Simulation summary

| Formula | Symmetry | Theory | Result |
|---|---|---|---|
| CsZnGaF6 | P312 | GGA-PBEsol | VRH shear modulus G 14.21 GPa; VRH-averaged elastic modulus E 37.78 GPa; elastic stiffness c11 72.93 GPa; elastic stiffness c12 39.30 GPa; elastic stiffness c13 20.76 GPa |
| YSc2In2N5 | Imm2 | GGA-PBEsol | VRH shear modulus G 112.2 GPa; VRH-averaged elastic modulus E 280.6 GPa; νH 0.251; vL (polycrystal) 7.238 km/s; shear sound speed (polycrystalline) 4.176 km/s |
| ZrSiC2 | P63mc, hexagonal | PET-OMat-S (machine-learned potential) | VRH shear modulus G 52.94 GPa; VRH-averaged elastic modulus E 142.4 GPa; elastic stiffness c11 249.1 GPa; elastic stiffness c12 97.74 GPa; elastic stiffness c13 90.39 GPa; elastic stiffness c33 325.9 GPa |
| Pb4Cd2Se3STe2 | Cm, monoclinic | MACE-MPA-0 (machine-learned potential) | VRH shear modulus G 15.10 GPa; VRH-averaged elastic modulus E 40.58 GPa; highest zone-center phonon frequency of the computed cell 181.4 cm-1; ΔH_mix relative to Pb2CdSe2Te (P3m1) and Pb2CdS2Te (P3m1) 2.914 meV per atom; νH 0.344; vL (polycrystal) 2.907 km/s |